Calculated properties

DFT-r2SCAN run on aluminum on Si sites in the tetragonal WSi2(110) / Ta-terminated WC-type TaN(0001) coincidence interface, interfacial solute density of one atom per 0.71 nm², 4:9 surface cells in coincidence at 0.2°, TaN side strained by 3.1% and 2.3% (remark: not checked against measurements; an idealized interface, with no sites tried inside the TaN; the host has moments that may be an artifact; the conductor would break within itself first) finished: free-surface segregation energy from a substitutional site in bulk WSi2 (negative if bound) (solute on the TaN fracture surface) = 0.76 eV